Calculated properties

Formula	Symmetry	System	Theory	Remark	Result	lab value
monoclinic Hg2P3Cl	C2/c	-0.8% uniaxial strain along [100]	HSE06@PBE	-	calculated E_g^dir 2.262 eV	-
1T-palladium ditelluride	-	+2% biaxial strain in the (0001) plane, other dimensions held	DFT-PBE	-	calculated band-gap energy 0.00 eV	unstrained PdTe2 (C6, P-3m1): band gap = 0 eV (a metal, no gap)
monoclinic Cd4SSeTe2	Pm	-	DFT-r2SCAN	-	m_e* 0.10 m₀	-
cubic AuCd	Pm-3m	on the lattice of AuZn	DFT-r2SCAN	without LO-TO splitting	highest phonon wavenumber at q = 0 (without LO–TO splitting) 186 cm-1	-